Computed values

rhombohedral Mn₂FeCuO₆ (space group R3, rhombohedral) by WC -> largest spin moment on one atom 3.697 μB
tetragonal Zr₂HfCN₂ (space group I4mm, tetragonal), (110) slab, 6.9 Å film by DFT-PBE -> work function 2.7 eV
MgCdS2 (space group R3m), (11-20) surface, 4.1 Å film by HSE06@PBE -> electron affinity 3.3 eV
InAlSb2 (space group P3m1), (11-20) surface, 8.9 Å film by DFT (LDA) (remark: doubtful: it includes the strain energy of another functional's geometry) -> surface energy 0.5 J/m2
triclinic SnGeSb₄Te₈ (space group P1̄, triclinic) by DFT-PBEsol -> density of states within about 0.4 eV of the Fermi level 0.453 states/eV per atom
trigonal ordered MoS₁.₂₅Te₀.₇₅ (space group P3m1, trigonal), Ta atom occupying a Mo lattice site (site 4 of 4), 1 in 16 by MACE-MPA-0+D3(BJ) (machine-learned potential) -> substitution energy 0.1 eV
hexagonal ordered Ge₁.₅Sn₁.₅N₄ (space group P6̄, hexagonal) by PW91 -> electron effective mass 0.17 m_e
rhombohedral CdPTe₃ (space group R3̄, rhombohedral), sheet, 1 layer by rev-vdW-DF2 -> electron affinity 4.5 eV
BaSnF4 (space group P4/nmm), In substituting for Sn, 1 in 4 by r2SCAN+D3(BJ) -> net spin moment of the cell 0.999 μB, largest spin moment on one atom 0.402 μB
rhombohedral BiSbSe₃ (space group R3m, rhombohedral), sheet, 2 layers by r2SCAN+D3(BJ) -> cleavage energy 0.3 J/m2
Ni₃FeS₄, sheet by DFT (r2SCAN) (remark: doubtful) -> work function 5.2 eV
monoclinic HfSnSiO₆ (space group P2, monoclinic) by DFT-PBE -> calculated band gap 3.7 eV
monoclinic AlGa₂As₂Sb (space group Cm, monoclinic), (010) slab, 6.3 Å film by DFT-PBE -> mean distance to the nearest neighbour 2.516 Å, distance between the film's outermost nuclei 4.858 Å, shortest distance between two atoms 2.454 Å
tetragonal ordered ZnSe₀.₅S₀.₅ (space group P4̄m2, tetragonal), As atom occupying a S lattice site, 1 in 8 by DFT (r2SCAN) -> lattice constant a 3.920 Å, lattice constant c 5.532 Å, mean distance from the doped site to its 4 nearest neighbours 2.390 Å, change in volume per atom 0.770 %
orthorhombic Sn₄SiGe₃O₁₆ (space group Immm, orthorhombic) by DFT-PBEsol -> density 6.400 g/cm³, mean distance to the nearest neighbour 1.896 Å, lattice constant a 6.408 Å, lattice constant b 6.526 Å, lattice constant c 12.12 Å, mean distance from Ge to its 6 nearest neighbours 1.922 Å
AuPdSn2 (space group P-3m1), (11-20) surface, 8.5 Å film by DFT-PBE -> surface energy 0.8 J/m2
NbW3S8 (space group Pmm2), neutral Li interstitial, 24-atom cell by r2SCAN+D3(BJ) -> largest shift of a host atom 0.087 Å
Li2TiSiO5 (space group P4/nmm), neutral Li-on-Ti antisite, 36-atom cell by DFT-PBEsol -> largest shift of a host atom 0.270 Å
monoclinic Al₆GaScN₈ (space group C2/m, monoclinic), neutral Al monovacancy (site 2 of 3), 48-atom cell by revPBE (remark: doubtful: the moment doesn't fit the electron count, so bands are partly filled on this k-mesh) -> calculated widest gap near the Fermi level 2.839 eV, calculated gap between filled and empty levels 0.000 eV
L12 Pt₃Pd by LAK (remark: doubtful) -> density of states within about 0.4 eV of the Fermi level 1.522 states/eV per atom, energy of mixing from Pd and Pt in the Fm-3m structure -30.95 meV/atom
triclinic Ba₄Si₃GeO₁₂ (space group P1, triclinic) by rigid-ion Morse (force field) -> shear modulus (Hill average) 19.95 GPa, Young's modulus (Hill average) 50.99 GPa, highest zone-centre vibration of the computed cell 965.0 cm⁻¹, energy of mixing from BaGeO3 and BaSiO3 in the P212121 structure 1.500 meV/atom, Poisson's ratio (Hill average) 0.278, longitudinal speed of sound in a polycrystal 3.819 km/s
rhombohedral ZrHf₃Y₄O₁₄ (space group R3̄m, rhombohedral) by HSE06@PBE -> calculated band gap 4.9 eV
monoclinic ordered W₀.₅Mo₀.₅Te₂ (space group C2/m, monoclinic) by rev-vdW-DF2 -> volume 25 Å³/atom
SnTiS₄, sheet by hybrid DFT (HSE06) -> electron affinity 6.2 eV
orthorhombic CoFe₅ (space group Cmmm, orthorhombic) by MACE-MPA-0 (machine-learned potential) -> volume 12 Å³/atom
cubic YB₆ (space group Pm3̄m, cubic) by DFT-PBE -> volume 10 Å³/atom
Ti3MoN2 (space group Imm2), (100) surface, 6.3 Å film by PET-MAD-S 1.6 (machine-learned potential) -> surface energy 2.2 J/m2
tetragonal Pb₂Ru (space group P4₂/mnm, tetragonal), (100) slab, 6.7 Å film by DFT-PBEsol -> mean distance to the nearest neighbour 2.674 Å, distance between the film's outermost nuclei 4.337 Å, shortest distance between two atoms 2.671 Å
monoclinic AlGa₅Sb₅P (space group Cm, monoclinic) by DFT-PBE -> volume 28 Å³/atom
rhombohedral PbSi₃C₃Sn (space group R3m, rhombohedral), sheet, 2 layers by r2SCAN+rVV10 -> density of states within about 0.2 eV of the Fermi level 0.204 states/eV per atom
Ga5AlP6 (space group P3m1), Sn substituting for Ga (site 1 of 5), 20% Sn by DFT-PBE (remark: doubtful) -> net spin moment of the cell 0.312 μB, largest spin moment on one atom 0.053 μB
orthorhombic Mo₂WTaSe₈ (space group Pmm2, orthorhombic), neutral Se monovacancy (next to 2 Mo and 1 Ta), 24-atom cell, from the pure elements by PBE+D3(BJ) -> formation energy 2.9 eV